DFT results

crystal, system, theory, remark, static dielectric constant perpendicular to c at fixed strain, "κ33 (static, fixed strain)"
Si-doped wurtzite Al₀.₇₅Sc₀.₂₅N with Si on 6.25% of cation sites and charge-compensating vacancies on 2.08% of cation sites, "(0001) film at +3% biaxial strain, one quasi-random Al32Sc12Si3N48 cell", LDA, not checked against measurements, 10.08, 17.17
wurtzite AlN co-doped with Zn (16.7% of cation sites) and Si (16.7% of cation sites), "(0001) film at -2% biaxial strain, one quasi-random Al32Zn8Si8N48 cell", r2SCAN+rVV10, not checked against measurements, 8.15, 9.39
wurtzite AlN with Si on 6.25% of the cation sites and compensating vacancies on 2.08% of the cation sites, "(0001) film at +3% biaxial strain, one quasi-random Al44Si3N48 cell", LDA, not checked against measurements, 8.79, 10.57
wurtzite GaN co-doped with Ca (16.7% of cation sites) and Hf (16.7% of cation sites), "(0001) film at +2% biaxial strain, one quasi-random Ga32Ca8Hf8N48 cell", LDA, not checked against measurements, 11.87, 14.91
wurtzite AlN co-doped with Ca (8.33% of cation sites) and Zr (8.33% of cation sites), "(0001) film at +3% biaxial strain, one quasi-random Al40Ca4Zr4N48 cell", PBEsol, not checked against measurements, 10.15, 13.52
wurtzite GaN with Sr on 12.5% of the cation sites and Sn on 12.5% of the cation sites, "stress-free, one quasi-random Ga36Sr6Sn6N48 cell", HSE06, not checked against measurements, 10.86, 11.95
wurtzite AlN with Li on 4.17% of the cation sites and P on 4.17% of the cation sites, "stress-free, one quasi-random Al44Li2P2N48 cell", LDA, -, 8.37, 10.01
wurtzite GaN with Mg on 6.25% of the cation sites and W on 2.08% of the cation sites, "stress-free, one quasi-random Ga44Mg3WN48 cell", r2SCAN, not checked against measurements, 10.01, 11.35
wz-GaN, (0001) film at +3% biaxial strain, PBEsol, not checked against measurements, 11.23, 11.63
wz-ZnO, (0001) film at -1% biaxial strain, r2SCAN+rVV10, not checked against measurements, 8.58, 9.30
wurtzite GaN with In on 16.7% of the cation sites, "(0001) film at -2% biaxial strain, one quasi-random Ga40In8N48 cell", PBEsol, not checked against measurements, 10.23, 11.64
wz-AlN with a cation-site Sc concentration of 25%, "(0001) film at 0% biaxial strain, one quasi-random Al36Sc12N48 cell", r2SCAN, not checked against measurements, 9.07, 11.98